Computed values

At the r2SCAN+rVV10 level, the polar Pca2₁ phase of Hf0.5Zr0.5O2 with 6.25 cat.% Mg and 6.25 cat.% W (stress-free, one quasi-random Hf14Zr14Mg2W2O64 cell, uniform polarization reversal through the tetragonal structure) (remark: the tetragonal structure is distorted) shows a mean travel of the anions relative to the cations of 0.554 Å and an effective charge of an anion over its travel of -1.98 e.